Computed values

crystal	theory	remark	C-H distance in the transition state (breaking bond) [Å]	magnitude of the transition state's imaginary frequency (rigid slab) [cm-1]	net Bader charge on the adsorbate in the transition state [e]	zero-point correction to the forward barrier [eV]
surface reaction CH<sub>2</sub>C(C)C(CH<sub>3</sub>)CO_ads → CHC(C)C(CH<sub>3</sub>)CO_ads + H_ads on single-crystal Ru(10-15)	rev-vdW-DF2	the barrier may be far too high, as the path may not begin at the reactant's lowest pose	1.65	852	-1.25	-0.15